DFT results

According to PBEsol, Cl interstitial transport along the (11-22) twin in WC-structured TaN (remark: not checked against measurements; the defect's lowest form includes an antisite, and might come apart; some host atoms leave their sites in the lowest form) has a segregation energy of the defect from the TaN lattice interior (negative = trapped at the boundary) of -9.07 eV.